Computed values

Task: estimate the PBEsol on rescaled r²SCAN geometries result for an unsupported nanowire of diameter 0.42 nm with its axis along [111], made of nickel monoaluminide (space group Pm-3m) (6-atom Al3Ni3 repeat unit, axial transport at 300 K) (remark: not checked against measurements).
Answer: ballistic Landauer conductance at μ − E_F = -0.2 eV 2.05 G₀, ballistic Landauer conductance at μ − E_F = -0.1 eV 2.73 G₀, ballistic Landauer conductance at μ − E_F = +0.1 eV 3.91 G₀ and ballistic Landauer conductance at μ − E_F = +0.2 eV 4.00 G₀

Task: estimate the r²SCAN result for an unsupported nanowire of diameter 0.59 nm with its axis along [100], made of titanium monosilicide (space group Pnma) (12-atom Ti6Si6 repeat unit, axial transport at 300 K) (remark: not checked against measurements; partly reconstructed from the ideal cut; magnetic here, unlike the bulk, perhaps spuriously; gapped, so only thermal carriers conduct and the value is very unsure).
Answer: ballistic conductance G_b 0.0021 G₀, area-specific ballistic conductance G_bal/A 0.0006 ×10¹⁵ S/m², ballistic conductance per unit area relative to bulk 0.0026 and electrical conductivity normalized to the bulk value for the same constant relaxation time 0.0009

Q: What does r²SCAN give for an unsupported nanowire of diameter 0.92 nm with its axis along [10-10], made of molybdenum monophosphide (space group P-6m2) (26-atom Mo13P13 repeat unit, axial transport at 300 K) (remark: not checked against measurements; magnetic here, unlike the bulk, perhaps spuriously; functionals differ widely on its moments; very sensitive to the Fermi level)?
A: The ballistic conductance G_b is 1.40 G₀, the area-specific ballistic conductance G_bal/A is 0.162 ×10¹⁵ S/m², the ballistic conductance per unit area relative to bulk is 0.274, the electrical conductivity normalized to the bulk value for the same constant relaxation time is 0.0956 and the fraction of the ballistic conductance carried by the more conductive spin channel is 50 %.

Q: What does PBEsol on rescaled r²SCAN geometries give for an unsupported nanowire of diameter 1.68 nm with its axis along [100], made of iridium (space group Fm-3m) (60 atoms/cell, 300 K, I ∥ wire axis) (remark: not checked against measurements; the k-mesh may miscount a channel)?
A: The ballistic Landauer conductance at μ − E_F = -0.2 eV is 26.6 G₀, the ballistic Landauer conductance at μ − E_F = -0.1 eV is 31.4 G₀, the ballistic Landauer conductance at μ − E_F = +0.1 eV is 26.8 G₀ and the ballistic Landauer conductance at μ − E_F = +0.2 eV is 32.3 G₀.

Q: What does RPBE on rescaled r²SCAN geometries give for a free-standing 0.75 nm diameter [100] nanowire of Mo (space group Im-3m) (9 atoms per repeat, 300 K, current along the wire) (remark: not checked against measurements; functionals differ widely on its moments)?
A: The ballistic conductance G_b is 14.0 G₀, the area-specific ballistic conductance G_bal/A is 2.39 ×10¹⁵ S/m², the ballistic conductance per unit area relative to bulk is 1.92 and the electrical conductivity normalized to the bulk value for the same constant relaxation time is 1.36.

Task: estimate the PBEsol on rescaled r²SCAN geometries result for an unsupported nanowire of diameter 0.74 nm with its axis along [010], made of iridium monosilicide (space group Pnma) (10-atom Ir5Si5 repeat unit, axial transport at 300 K) (remark: not checked against measurements; functionals differ widely on its moments; its moments gain little, and may vanish with more k-points).
Answer: ballistic Landauer conductance at μ − E_F = -0.2 eV 2.50 G₀, ballistic Landauer conductance at μ − E_F = -0.1 eV 3.16 G₀, ballistic Landauer conductance at μ − E_F = +0.1 eV 4.33 G₀ and ballistic Landauer conductance at μ − E_F = +0.2 eV 4.34 G₀

Task: estimate the PBEsol on rescaled r²SCAN geometries result for an unsupported nanowire of diameter 0.47 nm with its axis along [100], made of gold (space group Fm-3m) (4 atoms/cell, 300 K, I ∥ wire axis) (remark: not checked against measurements).
Answer: ballistic conductance G_b 3.00 G₀, area-specific ballistic conductance G_bal/A 1.40 ×10¹⁵ S/m², ballistic conductance per unit area relative to bulk 1.58 and electrical conductivity normalized to the bulk value for the same constant relaxation time 0.998

Task: estimate the PBEsol on rescaled r²SCAN geometries result for a free-standing 0.44 nm diameter [111] nanowire of IrAl (space group Pm-3m) (6 atoms per repeat, as Al3Ir3, 300 K, current along the wire) (remark: not checked against measurements).
Answer: ballistic conductance G_b 2.61 G₀, area-specific ballistic conductance G_bal/A 1.30 ×10¹⁵ S/m², ballistic conductance per unit area relative to bulk 4.01, electrical conductivity normalized to the bulk value for the same constant relaxation time 2.04 and majority-spin fraction of the ballistic conductance 42 %

Task: estimate the RPBE on rescaled PBEsol geometries result for an unsupported nanowire of diameter 0.85 nm with its axis along [110], made of cobalt monoaluminide (space group Pm-3m) (20-atom Al10Co10 repeat unit, axial transport at 300 K) (remark: not checked against measurements).
Answer: ballistic Landauer conductance at μ − E_F = -0.2 eV 3.95 G₀, ballistic Landauer conductance at μ − E_F = -0.1 eV 4.89 G₀, ballistic Landauer conductance at μ − E_F = +0.1 eV 4.58 G₀ and ballistic Landauer conductance at μ − E_F = +0.2 eV 4.58 G₀

Task: estimate the PBEsol on rescaled r²SCAN geometries result for an unsupported nanowire of diameter 0.57 nm with its axis along [111], made of copper (space group Fm-3m) (14 atoms/cell, 300 K, I ∥ wire axis) (remark: not checked against measurements).
Answer: ballistic Landauer conductance at μ − E_F = -0.2 eV 3.75 G₀, ballistic Landauer conductance at μ − E_F = -0.1 eV 3.10 G₀, ballistic Landauer conductance at μ − E_F = +0.1 eV 2.17 G₀ and ballistic Landauer conductance at μ − E_F = +0.2 eV 2.96 G₀

Q: What does r²SCAN give for an unsupported nanowire of diameter 0.82 nm with its axis along [100], made of rhodium aluminide (space group Pm-3m) (12-atom Al6Rh6 repeat unit, axial transport at 300 K) (remark: not checked against measurements)?
A: The ballistic Landauer conductance at μ − E_F = -0.2 eV is 5.95 G₀, the ballistic Landauer conductance at μ − E_F = -0.1 eV is 6.02 G₀, the ballistic Landauer conductance at μ − E_F = +0.1 eV is 6.00 G₀ and the ballistic Landauer conductance at μ − E_F = +0.2 eV is 5.50 G₀.

Task: estimate the RPBE on rescaled r²SCAN geometries result for an unsupported nanowire of diameter 1.19 nm with its axis along [10-10], made of tungsten monocarbide (space group P-6m2) (54-atom W27C27 repeat unit, axial transport at 300 K) (remark: not checked against measurements; the k-mesh may miscount a channel).
Answer: ballistic conductance G_b 2.59 G₀, area-specific ballistic conductance G_bal/A 0.177 ×10¹⁵ S/m², ballistic conductance per unit area relative to bulk 0.644, electrical conductivity normalized to the bulk value for the same constant relaxation time 0.143 and majority-spin fraction of the ballistic conductance 47 %

Task: estimate the PBEsol on rescaled r²SCAN geometries result for a free-standing 1.09 nm diameter [111] nanowire of PtAl (space group P213) (54 atoms per repeat, as Al27Pt27, 300 K, current along the wire) (remark: not checked against measurements; partly reconstructed from the ideal cut; the k-mesh may miscount a channel).
Answer: ballistic Landauer conductance at μ − E_F = -0.2 eV 2.30 G₀, ballistic Landauer conductance at μ − E_F = -0.1 eV 2.37 G₀, ballistic Landauer conductance at μ − E_F = +0.1 eV 2.18 G₀ and ballistic Landauer conductance at μ − E_F = +0.2 eV 2.95 G₀

Task: estimate the RPBE on rescaled r²SCAN geometries result for an unsupported nanowire of diameter 0.96 nm with its axis along [110], made of elemental rhodium (space group Fm-3m) (14 atoms/cell, 300 K, I ∥ wire axis) (remark: not checked against measurements; functionals differ widely on its moments).
Answer: ballistic conductance G_b 15.5 G₀, area-specific ballistic conductance G_bal/A 1.63 ×10¹⁵ S/m², ballistic conductance per unit area relative to bulk 0.722, electrical conductivity normalized to the bulk value for the same constant relaxation time 0.470 and majority-spin fraction of the ballistic conductance 46 %

Task: estimate the PBEsol on rescaled r²SCAN geometries result for an unsupported nanowire of diameter 1.65 nm with its axis along [110], made of tungsten silicide (space group I4/mmm) (72-atom W24Si48 repeat unit, axial transport at 300 K) (remark: not checked against measurements; functionals differ widely on its moments; its moments gain little, and may vanish with more k-points; the k-mesh may miscount a channel).
Answer: ballistic conductance G_b 4.88 G₀, area-specific ballistic conductance G_bal/A 0.178 ×10¹⁵ S/m², ballistic conductance per unit area relative to bulk 1.29 and electrical conductivity normalized to the bulk value for the same constant relaxation time 0.269

Task: estimate the PBEsol on rescaled r²SCAN geometries result for an unsupported nanowire of diameter 1.97 nm with its axis along [111], made of columbium (space group Im-3m) (48 atoms/cell, 300 K, I ∥ wire axis) (remark: not checked against measurements; the k-mesh may miscount a channel).
Answer: ballistic Landauer conductance at μ − E_F = -0.2 eV 31.4 G₀, ballistic Landauer conductance at μ − E_F = -0.1 eV 34.3 G₀, ballistic Landauer conductance at μ − E_F = +0.1 eV 32.8 G₀ and ballistic Landauer conductance at μ − E_F = +0.2 eV 33.8 G₀